{"compound": "InGaZnO4 (amorphous, quench rate = 270 K/ps)", "system": "11 O atoms (those within 4 Å of the defect) at interstitial H (charge -1; as H on metal; nearest metals Ga at 1.7 Å, In at 2.3 Å, Ga at 2.5 Å, Ga at 2.6 Å and Zn at 3.1 Å)", "method": "DFT (r2SCAN)", "remark": "not checked against measurements; a learned potential made the glass; usually not the lowest form at this charge; without the cell's charged background, about 0.2 eV higher per unit of positive charge", "site-averaged initial-state O 1s CLBE shift relative to the same sites without the defect [eV]": -0.20}